DFT results

With DFT (r2SCAN), we obtain for UHfN2 (R-3m) a unscreened plasma energy of free electrons of 4.32 eV, a least unscreened plasma energy over polarisations of 4.05 eV, a lowest plasmon of 14.99 eV, a plasmonic quality −ε1/ε2 at 633 nm of 0.39, a sunlight absorbed by an opaque piece of 44 % and a daylight through a 10 nm film of 44 %.